crystal & system & theory & remark & ⁹¹Zr anisotropic hyperfine coupling constant b (A∥ = a + 2b) [MHz] \\
\hline
m-ZrO$_2$ & Nb-Mg pair ($\mathrm{Nb_{Zr}}$–$\mathrm{Mg_{Zr}}$), charge -2, spin 1/2, about C1 symmetry, nucleus: Zr with 7 O at 2.06 to 2.28 Å, 3.44 Å from the atom with the most spin & r²SCAN on HSE06 geometries & hardly checked against measurements for such a metal; the isotropic part lacks core polarization; in a test radical the isotropic part was over 25% off the all-electron value & 0.50 \\